## α-cristobalite SiO2(101) with 4.9 single silanols per nm², band of the bend of OH bonded to Ru (one mode per cell) at the reacting site after the step O-Ru(C5H5)* + H2O + H2O → O-Ru(OH)* + CpH + H2O (earlier: RuCp2 binds at O-H and loses Cp as CpH), 1.6 nm² cell
DFT (PBEsol) results
remark: such values missed their lab check in r2SCAN+rVV10; the product may have lower forms
harmonic frequency ω: 583 1/cm

## molybdenite (MoS<sub>2</sub>) (space group #194), N–Nb defect pair (N<sub>S</sub>–Nb<sub>Mo</sub>), 2H polytype, at the measured lattice, charge -1, Cs symmetry, local vibrational mode: the highest of 4
r2SCAN meta-GGA results
harmonic frequency ω: 601 1/cm
ν̃_harm (¹⁴N → ¹⁵N at the defect's N): 583 1/cm

## β-Si3N4(0001) with 6.0 NH2 and 6.0 NH per nm², band of the rock of NH2 bonded to Si (one mode per cell) at the reacting site after the step N-HfCl2(NH2)* + NH3 → N-HfCl(NH2)2* + HCl (earlier: HfCl4 binds at N-H and loses Cl as HCl, then NH3 replaces the grafted group's Cl with NH2, releasing HCl), 1.5 nm² cell
rev-vdW-DF2 results
remark: such values missed their lab check in r2SCAN+rVV10; the product may have lower forms; less sure, as it couples to atoms that were held
harmonic frequency ω: 898 1/cm

## bare (110)-oriented Mo, band of the Al-O stretch of O bonded to Al, C and two Mo (mixed with the skeletal bend at O bonded to Al, C and two Mo; skeletal bend at Mo bonded to Al, 10 Mo and O; the higher in wavenumber of 2 such; one mode per cell) at the reacting site after the step AlMe2(OiPr) → AlMe(OiPr)* + Me*, 1.1 nm² supercell
r²SCAN+rVV10 results
remark: such values missed their lab check in r2SCAN+rVV10; the product may have lower forms
harmonic frequency ω: 483 1/cm
ν̃_harm with H replaced by ²H: 443 1/cm

## H/Si(100)-(2×1) at 1 ML coverage (one H on each dimerized Si), band of the rock of CH3 bonded to C (mixed with the rock of CH2 bonded to two C; twist of CH2 bonded to two C; one mode per cell) at the reacting site after the step Si-H* + Ru(EtCp)(dmpd) → Si-Ru(EtCp)* + Hdmpd (dmpd = 2,4-dimethylpentadienyl), 1.2 nm² supercell
rev-vdW-DF2 results
remark: the product may have lower forms
harmonic frequency ω: 1057 1/cm

## monoclinic HfO<sub>2</sub>(001) surface after amination, with 3.8 bridging NH<sub>2</sub> per nm² and 3.8 bridging OH per nm², band of the antisymmetric N-H stretch of weakly hydrogen-bonded NH2 bonded to two Hf (2 modes per cell) at the reacting site after the step N-H* + HfCl4 → N-HfCl3* + HCl, 1.1 nm² supercell
DFT (PBEsol) results
remark: such values missed their lab check in r2SCAN+rVV10; the product may have lower forms
intensity-weighted band centre (harmonic): 3442 1/cm

## theta-Al<sub>2</sub>O<sub>3</sub> (space group #12), Si–H defect pair (Si<sub>Al</sub>–H<sub>i</sub>), charge 0, C1 symmetry, local vibrational mode: the 2nd highest of 3
HSE06 at r²SCAN's lattice results
harmonic frequency ω: 1737 1/cm